{"formula": "amorphous InGaZnO4", "case": "O atom (bonded to 1 Ga and 2 Zn; to 1 Ga and 3 Zn without the defect; 2.69 Å from the defect) at an O vacancy holding two H (charge +2; as one H on metal and a hydroxyl; the missing O was bonded to 1 In, 1 Ga and 1 Zn; nearest metals Ga at 1.8 Å, In at 2.4 Å, Zn at 2.5 Å, Zn at 3.0 Å and Ga at 3.6 Å)", "xc": "r2SCAN meta-GGA", "remark": "such values missed their lab check; a learned potential made the glass", "oxygen-17 quadrupolar coupling C_Q [MHz]": 3.95, "ηQ": 0.29}